Simulation summary

Task: estimate the transition-state theory on rev-vdW-DF2 on r²SCAN+rVV10 geometries result for one NH3 molecule in hydrogenated amorphous silicon, with 10% H (modelled as H12Si108) (remark: not checked against measurements; a learned potential made the glass; for the intact gas, which may also react with the glass; uncertain by an order of magnitude or more; a real film may be far more permeable; in some cells the gas only turns or shifts at the saddle, or the barrier is only a lower bound for its path, or a lower path may be missing, or the top is approximate, as no saddle converged, or what the saddle joins is unconfirmed, or another electronic state may be lower).
Answer: log10 of the permeability in mol/(m s Pa) (dilute gas, 200 °C, median over 5 cells) -43.2 and log10 of the permeability in mol/(m s Pa) (dilute gas, 400 °C, median over 5 cells) -35.0

Q: What does transition-state theory on r²SCAN+rVV10 give for one Ar atom in borosilicate glass with four B to 15 Si (modelled as Si30B8O72) (at one cell's bottleneck, in a ring of 6 Si, 2 B and 8 O atoms, centred 2.02 Å from the nearest atom of the undisturbed glass, closest contact Ar to O 2.57 Å) (remark: not checked against measurements; the glass is a bond-switching model; may hold only below about 10^5 Pa; uncertain by an order of magnitude or more; a real film may be far more permeable)?
A: The log10 of the permeability in mol/(m s Pa) (that cell's, dilute gas, 25 °C) is -35.7.